{"compound": "B₄PSb₃", "space_group": "#160", "method": "PET-OMAD-S (machine-learned potential)", "E_f [eV per atom]": 0.26}